formula	symmetry	system	method	average volume per atom [Å³/atom]
Hg5ZnSeSTe4	P3m1, trigonal	2/2 superlattice	SevenNet-0 (machine-learned potential)	33.0
Sr2Au intermetallic	Fm-3m, cubic	-	r²SCAN	37.1
potassium dysprosium oxide KDyO2	R-3m, rhombohedral	-	GGA-PBEsol	15.8
ordered Pd2AgZn0.5Hg0.5	Pmmm, orthorhombic	3/3 superlattice	HSE12s	16.2
ordered Ga2Se2Te0.5S0.5	Imm2, orthorhombic	1/1 superlattice	HSE	28.7
ordered Sr3Sn0.5Si0.5O	P4/mmm, tetragonal	2/2 superlattice	GGA-PBEsol	25.6
TaAl2 intermetallic	Pnma, orthorhombic	-	r²SCAN	16.0
ordered HfFeIrAl0.5Ga0.5	P-4m2, tetragonal	2/2 superlattice	HSE	14.5